DFT results

1. monoclinic Mn₂STe (space group P2₁/m, no. 11): SevenNet-0 (machine-learned potential) lowest optical phonon at the zone centre (negative if imaginary) 44.17 cm⁻¹